formula	symmetry	case	functional	result
CaCo$_2$P$_4$O$_{14}$	#1	-	r²SCAN+U shifted to the HSE06 gap	refractive index at 28° from [001] at a wavelength of 589 nm 1.84; principal refractive index at 589 nm (41° from a) 2.02; refractive index at 589 nm in a direction 29° from the b axis 2.20
RhPdF$_6$	#148	-	r²SCAN	shear elastic modulus 26.7 GPa; Young modulus 68.9 GPa; Poisson coefficient 0.29; density ρ 5.48 g cm⁻³; bulk modulus B 53.0 GPa; universal anisotropy index A^U 1.6
MgSrK$_2$Sb$_2$	#26	-	r²SCAN+rVV10	n(K 3p) per atom summed over filled states 6.0; band center ε_3p − E$_{VBM}$ of occupied K states -14.90 eV; n(Sb 5s) per atom summed over filled states 1.8; band center ε_5s − E$_{VBM}$ of occupied Sb states -8.21 eV; n(Sb 5p) per atom summed over filled states 4.9; band center ε_5p − E$_{VBM}$ of occupied Sb states -1.27 eV
Ag$_4$ScY	#12	-	r²SCAN	shortest Ag–Ag distance 2.87 Å; Sc–Ag nearest-neighbor distance 2.92 Å; Y–Ag nearest-neighbor distance 3.01 Å
DyPd2Ga	Pnma	-	r²SCAN	shear elastic modulus 34.9 GPa; Young modulus 95.5 GPa; Poisson coefficient 0.37; density ρ 10.2 g cm⁻³; bulk modulus B 119 GPa; universal anisotropy index A^U 0.60
NiAgLi$_2$Cl$_6$	#1	-	r²SCAN+U shifted to the HSE06 gap	static index of refraction (electronic only) 2.24; ε$_∞$ 5.03; refractive index at a wavelength of 589 nm 2.46; zero-frequency electronic birefringence Δn(0) 0.563; birefringence Δn at 589 nm 0.981; photon energy at which the direct absorption coefficient reaches 1 μm⁻¹ 1.42 eV
WPd4Pt	P2/m	-	r²SCAN	stiffness coefficient c$_{11}$ 367 GPa; stiffness coefficient c$_{12}$ 167 GPa; stiffness coefficient c$_{13}$ 142 GPa; stiffness coefficient c$_{22}$ 373 GPa; stiffness coefficient c$_{23}$ 134 GPa; stiffness coefficient c$_{33}$ 384 GPa
CrK$_3$S$_4$	#42	-	r²SCAN+rVV10	ρλ along the worst axis 108 ×10⁻¹⁶ Ω m²; spin polarization of the current 100 %
Pt$_3$FeSc$_2$Si$_4$	#115	-	r²SCAN	Bader partial charge averaged over Sc sites 1.67 e; Bader partial charge averaged over Fe sites 0.11 e; Bader partial charge averaged over Pt sites -2.24 e; Bader partial charge averaged over Si sites 0.81 e
Zn$_3$ScP$_3$	#194	-	r²SCAN	electron effective mass for density of states calculations 3.3 m_0; N$_C$ (300 K) 1.5e+20 cm⁻³; energy distance from the lowest conduction band to the next 0.00 eV; hole eff. mass 0.39 m_0; m*$_{DOS}$,h 0.65 m_0; N$_v$ at 300 K 1.3e+19 cm⁻³
TiP	#194	-	r²SCAN	intraband plasma frequency 3.95 eV; Fermi-surface rms average of v$_F$ 3.54 ×10⁵ m/s; resistivity–mean free path product (ρλ) 11.7 ×10⁻¹⁶ Ω m²; lowest plasma frequency ω$_p$ 3.55 eV; maximum plasma energy ħω_p 4.66 eV; ρλ product along the best axis 8.46 ×10⁻¹⁶ Ω m²
SrNp2N4	Cmcm	237Np Mössbauer spectrum	r²SCAN	Np isomer shift δ (vs. NpAl$_2$) -27 mm/s
Sc3PTe2	C2/m	-	r²SCAN	imaginary part of the dielectric constant due to interband transitions at 0.5 eV 13; imaginary part of the dielectric constant due to interband transitions at 0.75 eV 15; imaginary part of the dielectric constant due to interband transitions at 1 eV 7.7; imaginary part of the dielectric constant due to interband transitions at 1.25 eV 9.9; imaginary part of the dielectric constant due to interband transitions at 1.5 eV 9.8; imaginary part of the dielectric constant due to interband transitions at 2 eV 7.3
Hf$_2$Sc$_2$N$_3$	#12	-	r²SCAN	main component V$_{zz}$ of the EFG tensor at Sc 0.68 ×10²¹ V/m²; Sc-site field-gradient asymmetry parameter 0.67; Sc quadrupolar coupling magnitude 3.64 MHz; highest Sc NQR frequency 0.743 MHz; main component V$_{zz}$ of the EFG tensor at Hf -17.0 ×10²¹ V/m²; Hf-site field-gradient asymmetry parameter 0.01
NaMnCO$_7$P	#4	-	r²SCAN+U	formation energy from the elements -2.0 eV atom⁻¹
W$_2$BaO$_6$	#12	-	r²SCAN+U shifted to the HSE06 gap	refractive index at 17° from [001] at a wavelength of 589 nm 1.98; refractive index n$_b$ at 589 nm 2.36; principal refractive index at 589 nm (20° from a) 2.68
RhCo$_2$La$_6$	#162	-	r²SCAN+rVV10	intraband plasma frequency 3.36 eV; Fermi-surface rms average of v$_F$ 3.56 ×10⁵ m/s; resistivity–mean free path product (ρλ) 16.9 ×10⁻¹⁶ Ω m²; lowest plasma frequency ω$_p$ 3.36 eV; maximum plasma energy ħω_p 3.37 eV; ρλ product along the best axis 15.9 ×10⁻¹⁶ Ω m²
Zr$_2$MnK$_2$Se$_6$	#12	-	r²SCAN+rVV10 shifted to the HSE06 gap	calculated onset–gap separation (E$_{onset}$ − E$_{gap}$) 0.17 eV; photon energy at which the direct absorption coefficient reaches 10 μm⁻¹ 2.20 eV; direct absorption coefficient at 589 nm 4.7 per μm; theoretical maximum power conversion efficiency of a 0.5 μm thick solar cell from direct absorption 22.1 %
SnMg$_2$CaCl$_8$	#10	-	r²SCAN+rVV10 shifted to the HSE06 gap	refractive index at 40° from [001] at a wavelength of 589 nm 1.90; principal refractive index at 589 nm (39° from a) 1.91; refractive index n$_b$ at 589 nm 1.92
VAs	Cmcm	-	r²SCAN	As quadrupolar coupling magnitude 10.1 MHz; highest As NQR frequency 5.05 MHz
AlRu$_5$Mg$_2$P$_2$	#127	-	r²SCAN	main component V$_{zz}$ of the EFG tensor at Mg 0.56 ×10²¹ V/m²; Mg-site field-gradient asymmetry parameter 0.18; Mg quadrupolar coupling magnitude 2.67 MHz; highest Mg NQR frequency 0.797 MHz; main component V$_{zz}$ of the EFG tensor at Al 1.12 ×10²¹ V/m²; Al-site field-gradient asymmetry parameter 0.00
Ag$_5$MgLa$_6$	#71	-	r²SCAN	reflectivity (450 nm) 46 %; reflectivity (550 nm) 54 %; reflectivity (633 nm) 54 %; reflectivity (650 nm) 56 %
WLaRa$_2$O$_6$	#166	-	HSE	magnitude of the largest W magnetic moment within atomic spheres 0.41 μ_B
4H hexagonal perovskite RhBaO$_3$	-	-	r²SCAN	mean Bader basin volume V$_{Bader}$ of Ba 22.2 Å3; mean Bader basin volume V$_{Bader}$ of Rh 10.5 Å3; mean Bader basin volume V$_{Bader}$ of O 12.1 Å3
Sc4BiP2	Cmcm	-	r²SCAN	shear elastic modulus 45.4 GPa; Young modulus 115 GPa; Poisson coefficient 0.27; density ρ 4.90 g cm⁻³; bulk modulus B 82.9 GPa; universal anisotropy index A^U 0.53
Y$_3$C$_5$	#123	-	r²SCAN	imaginary part of the dielectric constant due to interband transitions at 3 eV 4.0; imaginary part of the dielectric constant due to interband transitions at 5 eV 6.0
Ni$_4$SrSb$_2$	#166	-	r²SCAN	Sb quadrupolar coupling magnitude 123 MHz; highest Sb NQR frequency 36.9 MHz
TiSi$_2$O$_6$	#15	-	r²SCAN + spin-orbit coupling	hole-band spin splitting 0.00 meV; k-linear spin-splitting coefficient of the valence band 0.00 eV Å; conduction-electron spin splitting 0.00 meV; conduction band spin splitting parameter α$_c$ 0.00 eV Å
ordered Sr$_{1.25}$Ca$_{0.75}$Si	#6	-	r²SCAN	volume per atom 31 Å^3/atom
Al$_2$CTe	#122	-	r²SCAN	electron effective mass for density of states calculations 0.32 m_0; N$_C$ (300 K) 4.6e+18 cm⁻³; energy distance from the lowest conduction band to the next 1.03 eV; hole eff. mass 0.77 m_0; m*$_{DOS}$,h 2.4 m_0; N$_v$ at 300 K 9.1e+19 cm⁻³
C24H22Cl6N6O4Zn	C2	-	HSE	calculated min. direct gap 5.22 eV; calculated band gap including spin-orbit coupling 5.21 eV
V$_3$Tl$_2$Br$_8$	#12	-	r²SCAN+U+rVV10	N$_v$ at 300 K 5.5e+20 cm⁻³; energy separation to the next valence band of the same spin 0.08 eV; energy spacing ΔE between the α- and β-spin valence-band tops 0.18 eV